In₂S₃ [R3̄c], applied [0001]–[11̄00] shear of +3% by PBEsol => strain energy per atom 1.240 meV per atom, τ_shear 0.602 GPa
SnGeSi [P3m1], +2% isotropic strain within the (0001) plane by HSE06 => strain energy per atom 9.403 meV per atom, avg. in-plane stress (+ = tension) 2.812 GPa
LiNbO3-type MgTiO3 [R3c], -1% uniaxial strain along [11-20] by LDA => strain energy per atom 0.815 meV per atom, stress along the uniaxial loading direction (positive for tension) -2.605 GPa
Cd₄ZnS₂Se₃ [R3m], +1% isotropic strain within the (0001) plane by Stillinger-Weber (force field) => strain energy per atom 2.038 meV per atom, avg. in-plane stress (+ = tension) 1.276 GPa
HgZn₂Se₂Te [Cm], applied [100]–[010] shear of +2.25% by PET-MAD-S 1.6 (machine-learned potential) => strain energy per atom 0.983 meV per atom, τ_shear 0.511 GPa
Ru, +3% strain along the [0001] axis, no transverse cell relaxation by GFN1-xTB (tight binding) => strain energy per atom 17.56 meV per atom, stress along the uniaxial loading direction (positive for tension) 11.83 GPa
infinite-layer SrCuO2 [P4/mmm], -1.6% biaxial strain in the (001) plane by PET-OMAD-S (machine-learned potential) => strain energy per atom 7.612 meV per atom, avg. in-plane stress (+ = tension) -6.167 GPa
Na2LiTaS4 [P-42m], +2% uniaxial strain along [100] by LDA => strain energy per atom 0.874 meV per atom, stress along the uniaxial loading direction (positive for tension) 0.528 GPa